DFT results

trigonal CaMgZnN2 (P3m1) | DFT (r2SCAN) | electron effective mass 0.20 mₑ